First-principles data

Within r²SCAN, N substituting for O near the a-SiO₂/a-InGaZnO₄ interface (1.1 Å from interface 2 on the amorphous InGaZnO₄ side) (remark: one site in one model; one charge is only metastable; the glass itself may hold the carrier; includes a wider rearrangement of the stack; the same calculation in HSE06 missed its lab check) is found to have a +1/0 trap level above the valence band edge of amorphous InGaZnO₄ of -0.11 eV.